MnF2, 2D form by PBEsol+U (remark: without LO-TO splitting) → highest-frequency Γ mode without LO–TO splitting 379 cm-1
Cd6S3Se2Te [P31m] by PBE (remark: without LO-TO splitting) → highest-frequency Γ mode without LO–TO splitting 248 cm-1